DFT results

C<sub>2</sub>Si (P3m1) was studied in r2SCAN, where its density equals 3.244 g/cm³, its mean distance to the nearest neighbour equals 1.720 Å, its lattice constant a equals 2.930 Å, its lattice constant c equals 7.176 Å and its mean distance from the C site to its 4 nearest neighbours equals 1.775 Å. Pb<sub>2</sub>SiGeN<sub>4</sub> (P3m1) (+2% biaxial strain parallel to (0001)) was studied in PBE+D3(BJ), where its strain normal to the (0001) plane equals -0.499 %. tetragonal barium metatitanate was studied in AM05, where its theoretical smallest direct gap equals 2.306 eV. In experiments on it, the smallest direct gap is 3.05 eV (tetragonal, single crystal, 298 K, from k^2 extrapolation, optical absorption edge). Ge2InSbTe5 (R3m) (on the lattice of Ge2BiSbTe5) was studied in rev-vdW-DF2 (remark: doubtful), where its density of states within about 0.2 eV of the Fermi level equals 0.287 states/eV per atom. Within rev-vdW-DF2, NbWTe4 (P-6m2) is found to have a density of states within about 0.2 eV of the Fermi level of 0.567 states/eV per atom. CdMg<sub>4</sub>S<sub>3</sub>Se<sub>2</sub> (R3m) was studied in r2SCAN+D4, where its hole mass (harmonic mean over directions) equals 0.668 m_e. Within r2SCAN, LaThW<sub>2</sub>B<sub>8</sub> (Amm2) (-1.5% biaxial strain parallel to (001)) is found to have a volume of 11.2 Å³/atom. potassium hexabromoselenate(IV) (Fm-3m) (+1% biaxial strain in (001), no Poisson relaxation) was studied in PBE0@PBE, where its theoretical smallest direct gap equals 3.723 eV.